{"compound": "otherwise H-terminated Si(001)-2×1", "system": "band of the umbrella of GeH3 bonded to Ge (one mode per cell) at the reacting site after the step Ge2H6(g) → Ge2H5* + H* (at the two atoms of one dimer (bare Si and bare Si)), A_cell = 2.4 nm²", "method": "PBEsol", "remark": "not checked against measurements; the product may have lower forms", "out-of-plane IR intensity per cell [km/mol]": 8.5}
{"compound": "CO loss from Ru(CO)5* to give Ru(CO)4* and CO* on Ru(0001) with a pre-existing adlayer of 3.8 CO per nm²", "system": "lateral cell area: 1.59 nm²", "method": "rev-vdW-DF2", "remark": "this method missed its lab check on clean surfaces' barriers; the saddle is mainly another motion than the bond's breaking", "E_TS relative to the gas-phase reactant [eV]": -4.21, "ΔE_TS relative to the clean surface (gas-phase reference for both) [eV]": 0.30}
{"compound": "Ni3Si", "space_group": "Pm-3m, no. 221", "system": "Ag in solid solution, rich limits from the elemental reference phases or the onset of spontaneous vacancy formation, neglecting secondary compound phases", "method": "PBEsol on r2SCAN geometries", "remark": "the same calculation in r2SCAN missed its lab check; this route is in doubt", "Q (V_Ni mechanism, equilibrium, Ni-rich, from the most stable site) [eV]": 2.93, "activation energy for Ni-vacancy-mediated diffusion at equilibrium under Si-rich conditions, referenced to the most stable site [eV]": 1.92}
{"compound": "reaction TiCpCl3* → TiCl3* + (Cp)* on Al-terminated γ-TiAl(110) precovered with 6.6 H per nm²", "system": "lateral cell area: 1.37 nm²", "method": "harmonic transition-state theory on rev-vdW-DF2", "remark": "this method missed its lab check on clean surfaces' barriers; the layer rearranges into a lower form than its reference; counts from the reactant's rearranged layer; the top may be too high, as its layer is in a higher form than the reactant's; DFT didn't follow the whole path; may be too fast, as any rise to the separated fragments isn't counted", "log10 of the rate constant of the forward reaction in s⁻¹ at 200 °C": 2.8, "log10 of the rate constant of the forward reaction in s⁻¹ at 300 °C": 4.6, "log10 of the rate constant of the forward reaction in s⁻¹ at 400 °C": 5.8}
{"compound": "ordered Hf0.5Zr0.5O2", "space_group": "Pc, no. 7", "system": "C–Sr defect pair (CO–SrHf), polar orthorhombic phase, Hf and Zr in alternate (001) planes, charge +1, spin 1/2, on the O site with 2 Hf and 2 Zr at a mean 2.19 Å, about C1 symmetry, nucleus: Zr with 6 O at 2.03 to 2.31 Å and 1 C at 2.28 Å, 2.28 Å from the atom with the most spin", "method": "PBEsol on HSE06 geometries", "remark": "this charge is never the stable one; the isotropic part lacks core polarization", "axial hyperfine parameter b of ⁹¹Zr (defined by A∥ = a + 2b) [MHz]": -11.9}
{"compound": "the reactant complex of the gas-phase protolysis Ti(CH3CH(CH3)O)4 + CH3OH → Ti(CH3CH(CH3)O)3(CH3O) + CH3CH(CH3)OH", "system": "singlet", "method": "ωB97X-D3(BJ)", "distance between the H and O atoms that become bonded in the reaction [Å]": 1.93, "Mayer bond order of the H–O bond formed in the reaction": 0.03}
{"compound": "CdF2(111) surface", "system": "reaction Cd(Me2amd)* + F* + H(Me2amd)(g) → Cd(Me2amd)2* + HF(g) (Me2amd = N,N'-dimethylacetamidinate) at a top Cd atom (originally bonded to 7 F), A = 1.50 nm² per surface cell", "method": "RPBE//r2SCAN+rVV10", "remark": "not checked against measurements; a state may be metastable", "ligand-uptake reaction energy [eV]": 1.29}
{"compound": "monoclinic ZrO2", "system": "Cl at the O position (ClO), charge state -1, 3-fold coordinated O site, C1 symmetry", "method": "RPBE at r2SCAN's lattice", "average distance between the defect Cl atom and 2 neighboring Zr atoms [Å]": 2.448}
{"compound": "wurtzite GaN", "space_group": "P63mc", "system": "K on Ga's site, charge 0, spin 1, about Cs symmetry, nucleus: K with 5 N at 2.35 to 3.05 Å, part of the defect, 2.35 Å from the atom with the most spin", "method": "DD-PBE0 on HSE06 geometries", "remark": "the isotropic part lacks core polarization", "A_iso(³⁹K) [MHz]": 11.3, "anisotropic ³⁹K hyperfine constant b (A∥ = a + 2b) [MHz]": 2.73}
{"compound": "atomic I adsorbed on Rh(111) precovered with 3.0 PF3 per nm²", "system": "1.01 nm² cell", "method": "RPBE//rev-vdW-DF2", "remark": "the same calculation in rev-vdW-DF2 missed its lab check on clean surfaces", "adsorption energy ΔE_ads (exothermic negative) [eV]": -2.50, "change in adsorption energy relative to the clean surface (positive = weaker binding) [eV]": 0.14}
{"compound": "Au", "space_group": "Fm-3m, no. 225", "system": "(111) cleavage through a layer of substitutional Ni on Au sites, 3.39 Ni atoms/nm² (1 per 4 primitive surface cells), charge-neutral supercell, cleaved between atomic layers 2.38 Å apart", "method": "RPBE on rescaled r2SCAN geometries", "remark": "not checked against measurements; may be of another magnetic state", "relaxed work of separation W_sep (both surfaces combined) [J/m^2]": 1.317}
{"compound": "aqueous SiH2(OH)-H + HF reaction (Si-H cleavage)", "system": "3 additional explicit water molecules, 1 M etchant, associative mechanism", "method": "r2SCAN-D4/SMD//B3LYP-D4", "remark": "this method missed its lab check", "complexation free energy at 25 °C (reactant complex minus separated reactants) [kJ mol⁻¹]": 14.9, "ΔG(INT) vs. separated reactants (adduct, 25 °C) [kJ mol⁻¹]": 45.0, "Gibbs free energy ΔG at 25 °C of the second transition state, in which the Si–H bond breaks and hydrogen is transferred, referenced to infinitely separated reactants [kJ mol⁻¹]": 45.7, "relative Gibbs energy of the post-reaction complex (25 °C, separated reactants as zero) [kJ mol⁻¹]": -82.5}